Calculated properties

Task: estimate the PBEsol with spin–orbit coupling result for the hafnium copper silicide Hf3Cu4Si2 (space group P-62m).
Answer: electron phonon coupling lambda 0.29, three lowest branches share of lambda 20 %, superconducting temperature 0.00 K, superconducting temperature anisotropic 0.00 K, Sommerfeld coefficient with phonon enhancement 11 mJ/(K² mol of formula units) and states of both spins at Fermi level 0.41 per eV per atom

Q: What does r2SCAN meta-GGA give for the calcium palladium germanide Ca5Pd6Ge6 (space group Im-3m)?
A: The electron phonon coupling lambda is 0.25, the three lowest branches share of lambda is 5 %, the superconducting temperature is 0.00 K, the superconducting temperature anisotropic is 0.00 K, the Sommerfeld coefficient with phonon enhancement is 14 mJ/(K² mol of formula units) and the states of both spins at Fermi level is 0.29 per eV per atom.